Simulation summary

Formula  System  Method  Remark  Shift of the vacuum level from the unmodified surface, relative to the potential deep in the slab [eV]
initially bare wurtzite ZnO(10-10) after replacing 4.5 O per nm² by 2 Br apiece  1.34 nm² cell  rev-vdW-DF2//r2SCAN+rVV10  a rebuilt layer, which a real surface needn't reach  0.53
α-cristobalite SiO2(101) carrying 4.9 Q3 silanols per nm², with 2.5 OH per nm² exchanged for Cl  1.63 nm² cell  HSE06//r2SCAN+rVV10  -  0.39
AlN(10-10), with one NH2 on each top Al and one H on each top N, after replacing 4.3 NH2 per nm² by Cl  0.93 nm² cell  r2SCAN+rVV10  -  0.65
initially bare Si0.5Ge0.5(100), with buckled dimers (p(2×2)), after adsorbing 8.2 F per nm²  1.23 nm² cell  r2SCAN+rVV10  a rebuilt layer, which a real surface needn't reach; one random arrangement of the alloy; this method missed its lab check on level shifts  0.86
a rearranged form of fluorinated monoclinic ZrO2(-111), with F, after replacing 4.5 O per nm² by 2 F each  1.33 nm² cell  HSE06//r2SCAN+rVV10  a rebuilt layer, which a real surface needn't reach  -0.66
partially Cl-substituted Si(110):H (one H per top Si atom, 0.8 H nm⁻² exchanged for Cl)  1.25 nm² cell  HSE06//r2SCAN+rVV10  r2SCAN+rVV10 missed its lab check on level shifts  0.18
hydroxylated m-HfO2(-111) (2.3 nm⁻² terminal OH, 2.3 nm⁻² bridging OH) with 1.5 nm⁻² adsorbed HCl  1.31 nm² cell  RPBE//r2SCAN+rVV10  -  0.35
reconstructed clean β-Si3N4(0001) surface after replacement of 2.0 N atoms per nm² with 3 F each  1.50 nm² cell  RPBE//r2SCAN+rVV10  a rebuilt layer, which a real surface needn't reach  0.71